| Crystal | Case | Method | Remark | Energy relative to the polar orthorhombic Pca2_1 phase [meV per formula unit] |
|---|---|---|---|---|
| baddeleyite-type (P21/c) Hf0.5Zr0.5O2 with Ge substituting 3.12% of the cations and uncompensated vacancies on 3.12% of the O sites | cell and ions relaxed to zero stress, single Zr16Hf15GeO62 SQS cell | r²SCAN | not checked against measurements | -55.1 |